First-principles data

L12-ordered CoPd3 by LDA (VWN) => theoretical bandgap 0.00 eV